Computed values

Calculations on scandium substituting for magnesium (Sc$_{\mathrm{Mg}}$) in cubic magnesia in Fm$\bar{3}$m (charge 0, spin 1/2, about D4h symmetry, nucleus: Mg with 6 O at 2.10 to 2.11 Å, 2.98 Å from the atom with the most spin, mean of 4 alike) with PBEsol on HSE06 geometries (remark: not a gapped ground state in this method) yield a quadrupole coupling eQVzz/h of ²⁵Mg of 1.16 MHz and a net spin on the atom (in its Voronoi cell) of 0.010 electrons.